DFT results

* WMo2Te6 in Cm: HSE06+D3 cell volume per atom 23.1 A^3/atom
* BiAsO4 in I41/a: r²SCAN static k value 33.2
* Zn2SnSiSb4 in I-4: r2SCAN with independent particles and r2SCAN's gap high-frequency dielectric constant ε∞ in the independent-particle approximation 15.89, difference in optical absorption threshold between polarizations 0.02 eV
* Li2Hg2GeTe5 in C2, #5: HSE06 with spin-orbit coupling HSE06 spin splitting at the conduction band minimum 3 meV, HSE06 Rashba coefficient αR at the CBM 0.27 eV Å, single-axis share of the spin texture at the conduction band minimum in HSE06 57 %, overall single-axis fraction of the CBM spin texture (HSE06) 57 %, valley splitting Δv of the valence band edge at the HSE06 level 0.000 meV, HSE06+SOC band gap indirectness (E_dir − Eg) 0.00 eV
* Ca3H4Br2 in I4/mmm, #139: r2SCAN+rVV10 crystallographic density Dx 3.05 g cm⁻³, decomposition energy (negative if stable) 9 meV atom⁻¹, cohesive energy 3.36 eV/atom
* PtBeSi in I-42d: r²SCAN crystallographic density Dx 9.10 g cm⁻³, cohesive energy 5.24 eV/atom, density of states at the Fermi level 0.283 per eV per atom
* BiAlSeCl4 in I-4, #82: r2SCAN+rVV10 crystallographic density Dx 3.82 g cm⁻³, decomposition energy (negative if stable) 5 meV atom⁻¹, cohesive energy 3.44 eV/atom
* CsLaZnTe3 in Cmcm, #63: r2SCAN+rVV10 crystallographic density Dx 5.22 g cm⁻³, decomposition energy (negative if stable) -3 meV atom⁻¹, cohesive energy 3.72 eV/atom [experiment: density = 5.248 g/cm³ (orthorhombic, 153 K, calculated from X-ray cell)]